Q: What does r2SCAN give for PtSrN [P4/mmm]?
A: The 400–700 nm absorption cross section per volume of a sphere in water in the small-particle limit is 16 μm²/μm³ and the 700–1350 nm absorption cross section per volume of a sphere in water in the small-particle limit is 2.2 μm²/μm³.

Task: estimate the r2SCAN result for ReKRbF₆ [P3̄1c].
Answer: magnetization M 0.33 Bohr magnetons per atom

Task: estimate the r2SCAN result for V6Mo5Ge [Immm].
Answer: average partial charge on vanadium by Bader partitioning 0.69 e, average partial charge on molybdenum by Bader partitioning -0.62 e and average partial charge on germanium by Bader partitioning -1.04 e

Task: estimate the r2SCAN result for IrLaBN [P4/nmm].
Answer: DOS at EF 0.20 per eV per atom

Q: What does r2SCAN give for InCu₄Pd₇ [P1̄]?
A: The In 5p orbital occupancy per atom is 2.1 and the occupied In 5p band center relative to the Fermi level is -3.84 eV.

Q: What does r2SCAN give for RbAg2F3 [Pmmn]?
A: The m*h,∥c is 0.83 m_0, the hole effective mass along [010] is 10 m_0 and the hole eff. mass (a direction) is 15 m_0.

Q: What does r2SCAN give for Mg3Ni2In7 [Cmmm]?
A: The 400–700 nm absorption cross section per volume of a sphere in water in the small-particle limit is 11 μm²/μm³ and the 700–1350 nm absorption cross section per volume of a sphere in water in the small-particle limit is 2.7 μm²/μm³.

Task: estimate the r2SCAN result for ZnCo₅Zr₂B₂ [P4/mbm].
Answer: Zr-4d N(EF) per eV per Zr atom 0.20, Co-3d N(EF) per eV per Co atom 0.30, Zn-3d N(EF) per eV per Zn atom 0.014 and B-2p N(EF) per eV per B atom 0.088